## clean Ru(0001), surface Ru atom (bonded to 9 Ru, and to N of the adsorbate; 0.1 Å above the adsorbate-free surface's top heavy atom) beside intact adsorbed SiMe3(NEt2), areal coverage of 0.99 per square nanometer
r2SCAN+rVV10 results
Ru-Ru bond length (min): 2.62 angstrom
length of the longest ruthenium–ruthenium bond: 2.74 angstrom
length of the Ru-N bond to the adsorbed species: 2.51 angstrom